formula; space group; system; method; remark; result
RhPd; P-6m2; on the lattice of PtPd; HSE06; doubtful: the cells may be in different spin or electronic states, so their differences needn't come from the stated change; electronic density of states near the Fermi level (within about 0.2 eV) 0.569 states/eV per atom
CdAgBi; P63mc; -; PBEsol+SOC; -; electronic density of states near the Fermi level (within about 0.2 eV) 0.328 states/eV per atom
Ti6ZnSi; Pm-3; -; PBEsol; -; "electronic density of states near the Fermi level (within about 0.2 eV) 1.139 states/eV per atom; modulus of rigidity (Hill average) 69.81 GPa; isotropic Young's modulus in the Voigt–Reuss–Hill (VRH) scheme 177.8 GPa; elastic tensor component C11 231.0 GPa; elastic tensor component C12 80.69 GPa; elastic tensor component C44 66.45 GPa"
SrYCd4; I-4m2; on the lattice of SrYGa4; HSE06; -; electronic density of states near the Fermi level (within about 0.2 eV) 0.647 states/eV per atom
NiAg7; Fm-3m; -; LDA; -; electronic density of states near the Fermi level (within about 0.2 eV) 0.294 states/eV per atom
NiAs-type SnCu; P63/mmc; -; MS2; -; "electronic density of states near the Fermi level (within about 0.2 eV) 0.298 states/eV per atom; mean carrier speed at the Fermi energy 11.47 10⁵ m/s"
Ta5V; Cmmm; +1.5% biaxial strain in the (010) plane; MS-PBEl; -; electronic density of states near the Fermi level (within about 0.2 eV) 1.478 states/eV per atom
Hf3TiN4; Pmmm; -; r²SCAN-L; -; electronic density of states near the Fermi level (within about 0.2 eV) 0.359 states/eV per atom
In2Ga2Sb3As; P3m1; -1.5% biaxial strain in the (0001) plane; HSE06; -; "electronic density of states near the Fermi level (within about 0.2 eV) 0.034 states/eV per atom; E_strain 4.725 meV/atom; average in-plane stress (tensile positive) -1.699 GPa"
MAX-phase Nb2GaC; -; +2.4% biaxial strain in the (11-20) plane; r²SCAN+D3(BJ)-ATM; -; "electronic density of states near the Fermi level (within about 0.2 eV) 0.432 states/eV per atom; E_strain 18.02 meV/atom; average in-plane stress (tensile positive) 8.172 GPa"
PdNiSn4; R-3m; -; r2SCAN; -; electronic density of states near the Fermi level (within about 0.2 eV) 0.372 states/eV per atom
Heusler VNi2Al; -; -; HSE06; -; "electronic density of states near the Fermi level (within about 0.2 eV) 0.470 states/eV per atom; mean carrier speed at the Fermi energy 4.133 10⁵ m/s"
TaTi2SiC4; P3m1; -2.4% uniaxial strain along [0001], other dimensions held; OFR2; -; "electronic density of states near the Fermi level (within about 0.2 eV) 0.260 states/eV per atom; E_strain 7.285 meV/atom; uniaxial stress (tension positive) -7.122 GPa"
TaNi2Al3; P4/mmm; -; vdW-DF; -; electronic density of states near the Fermi level (within about 0.2 eV) 0.409 states/eV per atom
BaCdSn; P63mc; -; vdW-DF-cx; -; electronic density of states near the Fermi level (within about 0.2 eV) 0.073 states/eV per atom
Mo2H; C2/m; -; HSEsol; -; "electronic density of states near the Fermi level (within about 0.2 eV) 0.502 states/eV per atom; mean carrier speed at the Fermi energy 6.577 10⁵ m/s"